Computed values

Task: estimate the r2SCAN result for an additional N atom in a-W₂C (in one cell, at the most stable site, with nearby atoms W 2.05, W 2.05, W 2.06, W 2.09, W 2.13 Å away) (remark: a learned potential made the glass).
Answer: Bader charge on N -1.55 e, estimated partial volume per N atom 6.7 Å3 and largest shift in a host atom's position (one tungsten atom) 0.31 Å

Task: estimate the RPBE//rev-vdW-DF2 result for RuCl₄* on Al-terminated RuAl(100) precovered by CH₃* at 6.5 nm⁻² (1.07 nm² cell) (remark: the same calculation in rev-vdW-DF2 missed its lab check on clean surfaces; the layer rearranges into a higher form than its reference, and a lower one may exist).
Answer: adsorption energy E_ads (negative = bound) 0.07 eV and shift in adsorption energy vs. the clean surface (positive if weaker) 5.57 eV

Task: estimate the HISS result for interstitial-type O defect near the boundary of non-crystalline HfO₂ on non-crystalline Al₂O₃ (5.8 Å into the amorphous HfO2 from interface 1, bonded to 3 Hf + 1 O at charge +2, bonded to 4 Hf at charge -2) (remark: one site in one model; shallow levels aren't counted; includes a wider rearrangement of the stack; the defect moves or rebonds away from this site; its depth differs with its charge).
Answer: stable defect charge at E_F − E_V = 0, with E_V that of a-HfO₂ 2 e and charge state of lowest formation energy at the conduction band minimum of amorphous HfO₂ -2 e

Q: What does DD-r2SCAN give for B on the Al site adjacent to a H interstitial defect (B(Al)–Hᵢ) in w-AlN (net spin 1 μB at charge 0 and 0 μB at charge -1, in a metastable form at charge -1) (remark: one charge is never the lowest (negative U); such values missed their lab check)?
A: The spectral width of the emission at T = 0 K (h⁺ capture, initial q = -1) is 0.79 eV.

Task: estimate the HISS result for interstitially incorporated H close to where an amorphous HfO₂ film meets a single layer of WS₂ (5.6 Å into the amorphous HfO2 from interface 2, bonded to 1 O at charge +1, bonded to 3 Hf at charge -1) (remark: one site in one model; a metastable level in HSE06; the H stays a proton, with its electrons on the stack's own atoms; the same calculation in HSE06 missed its lab check).
Answer: trap level E_t(0/-1) measured from E_V of the WS₂ monolayer 0.78 eV

Task: estimate the DD-PBE0 result for vacant O site in amorphous In–Sn oxide (In:Sn = 1:1) (Fermi level at the conduction band minimum, against ½O2) (remark: a learned potential made the glass; not checked against measurements).
Answer: formation energy spread (1σ) over sites at charge +2 0.70 eV

Task: estimate the rev-vdW-DF2 result for the reaction N2H4* → 2 NH2* on Ru(0001) precovered with 1.3 dmbd per nm² (1.59 nm² cell, dmbd: 2,3-dimethylbutadiene) (remark: this method missed its lab check on clean surfaces' barriers; the clean surface's cell may differ in width).
Answer: coverage-induced shift of the transition-state energy from its clean-surface value, both relative to the gas phase 0.33 eV

Task: estimate the r2SCAN molecular dynamics result for the recoil ejection of F from the surface of bare MgO(100) modified by 2:1 F-for-O replacement (0.7/nm²) (kick along the outward normal to the F atom, which has 5 F-Mg bonds to the surface and lies 1.86 Å below the highest atom, 1.41 nm² cell at 0 K, one trajectory after a recoil of 15.3 eV).
Answer: normal translational energy E_n of F at time 4.37 fs 14.19 eV, normal translational energy E_n of F at time 9.06 fs 11.25 eV, normal translational energy E_n of F at time 13.37 fs 8.80 eV, normal translational energy E_n of F at time 19.73 fs 6.93 eV, normal translational energy E_n of F at time 25.43 fs 5.78 eV and normal translational energy E_n of F at time 32.48 fs 4.68 eV